First-principles data

formula & case & theory & remark & result \\
\hline
reaction Ru(CH2CHCH2)2(cod)* → Ru(CH2CHCH2)(cod)* + CH2CHCH2* on Ru(0001) precovered with 1.9 CH2CHCH2 per nm² & 1.59 nm² cell, cod: 1,5-cyclooctadiene & harmonic transition-state theory on optB88-vdW//rev-vdW-DF2 & the same calculation in rev-vdW-DF2 missed its lab check on clean surfaces' barriers; the path may rise further; a lower path may have been missed; any barrier to entering the layer is left out; only an estimate, as no saddle converged; may be too fast, as any rise to the separated fragments isn't counted & log10 of the reactive sticking probability at 300 °C, assuming no blocking by the layer 0.0 \\
reaction MoCp(CO)2(NO)* → MoCp(CO)(NO)* + CO* on Mo(110) precovered with 4.6 NH per nm² & supercell area of 1.75 nm² & harmonic transition-state theory on rev-vdW-DF2 & this method missed its lab check on clean surfaces' barriers; may be too fast, as any rise to the separated fragments isn't counted & log10 of the reactive sticking probability at 300 °C, assuming no blocking by the layer 0.0 \\
loss of H from Ir(acac)(CO)₂* to give Ir(CH₃C(O)CC(CH₃)O)(CO)₂* and H* on Ir(111) precovered by Zn at 15.5 per nm² & 1.61 nm² cell, acac: acetylacetonate & harmonic transition-state theory on RPBE//rev-vdW-DF2 & may be too fast, as any rise to the separated fragments isn't counted & log10 of the probability of reaction per surface impingement from the gas at 300 °C -41.0 \\
reaction RhCp(CO)2* → Rh(CO)2* + (Cp)* on Rh(211) precovered with 11.2 H per nm² & supercell area of 1.78 nm² & harmonic transition-state theory on optB88-vdW//rev-vdW-DF2 & the same calculation in rev-vdW-DF2 missed its lab check on clean surfaces' barriers; only an estimate, as no saddle converged; may be too fast, as any rise to the separated fragments isn't counted & log10 of the reactive sticking probability at 300 °C, assuming no blocking by the layer 0.0 \\
oxygen transfer to the surface (MoO₂Br₂* → MoOBr₂* + O*) on tetragonal MoSi₂(112) with Si termination and an initial O adatom density of 12.1 nm⁻² & supercell area of 1.24 nm² & harmonic transition-state theory on rev-vdW-DF2 & this method missed its lab check on clean surfaces' barriers; the layer has a lower arrangement that the search missed; the surface itself rearranges; may include a further rebuilding of the surface; any barrier to entering the layer is left out; only an estimate, as no saddle converged; may be too fast, as any rise to the separated fragments isn't counted & log10 of the reactive sticking probability at 300 °C, assuming no blocking by the layer -0.2 \\
reaction SiH₄* → SiH₃* + H* on Si-terminated NbSi₂(10-12) precovered with 3.9 N(CH₃)₂ per nm² & supercell area of 1.53 nm² & harmonic transition-state theory on rev-vdW-DF2 & this method missed its lab check on clean surfaces' barriers; the layer rearranges into a higher form than its reference, and a lower one may exist; any barrier to entering the layer is left out & log10 of the reactive sticking probability at 300 °C, assuming no blocking by the layer -0.7 \\
H transfer to the surface (SiH₃CH₃* → SiH₂CH₃* + H*) on the Si-terminated (112) slab of tetragonal WSi₂ with a preadsorbed W layer of 18.5 atoms nm⁻² & supercell area of 1.24 nm² & harmonic transition-state theory on RPBE//rev-vdW-DF2 & the barrier may be far too high, as the path may not begin at the reactant's lowest pose; the layer is metastable; the barrier may be far too high, as the top wasn't joined to the reactant; no saddle, as the path falls straight to the products & log10 of the probability of reaction per surface impingement from the gas at 300 °C 0.0 \\
Cu(acac)2* → Cu(CH₃C(O)CHC(CH₂)O)(acac)* + H* step on Al-terminated θ-CuAl₂(001) with 1.6 CH₃CH(CH₂)CH₃ per 100 Å² preadsorbed & 1.83 nm² cell, acac: acetylacetonate & harmonic transition-state theory on r2SCAN+rVV10//rev-vdW-DF2 & the same calculation in rev-vdW-DF2 missed its lab check on clean surfaces' barriers; the surface itself rearranges; counts from the reactant's rearranged layer; may be too fast, as any rise to the separated fragments isn't counted & log10 of the reactive sticking probability at 300 °C, assuming no blocking by the layer 0.0 \\
reaction Ni(Me-amd)2* → Ni(Me-amd)* + Me-amd* on Al/Ni-terminated NiAl(110) precovered with 12.2 Al per nm² & 1.64 nm² cell, Me-amd: N,N'-dimethylacetamidinate & harmonic transition-state theory on optB88-vdW//rev-vdW-DF2 & the same calculation in rev-vdW-DF2 missed its lab check on clean surfaces' barriers; the barrier may be far too high, as the top wasn't joined to the reactant; no saddle, as the path falls straight to the products; may be too fast, as any rise to the separated fragments isn't counted; further bonds break past the saddle & log10 of the probability of reaction per surface impingement from the gas at 300 °C 0.0 \\
the reaction Si3H8* → SiH3SiH2SiH2* + H* on Si-terminated C54-TiSi2(111) precovered with 4.4 CH3CH(CH3)O per nm² & 1.36 nm² cell & harmonic transition-state theory on optB88-vdW//rev-vdW-DF2 & the same calculation in rev-vdW-DF2 missed its lab check on clean surfaces' barriers; the layer has a lower arrangement that the search missed; the saddle has no imaginary mode on a rigid slab; the surface itself rearranges; counts from the reactant's rearranged layer; the top may be too high, as its layer is in a higher form than the reactant's; the search may have missed a lower arrangement of the layer; the barrier may be too low, as DFT didn't follow the whole path & log10 of the reactive sticking probability at 300 °C, assuming no blocking by the layer -22.3 \\
surface step Al(C₂H₅)₃(ads) → Al(C₂H₅)₂(ads) + C₂H₅(ads) on Al/Ir-terminated IrAl(110) with a preadsorbed Cl coverage of 6.8 nm⁻² & supercell area of 1.02 nm² & harmonic transition-state theory on optB88-vdW//rev-vdW-DF2 & the same calculation in rev-vdW-DF2 missed its lab check on clean surfaces' barriers; any barrier to entering the layer is left out; the saddle is mainly another motion than the bond's breaking; may be too fast, as any rise to the separated fragments isn't counted & log10 of the reactive sticking probability at 300 °C, assuming no blocking by the layer 0.0 \\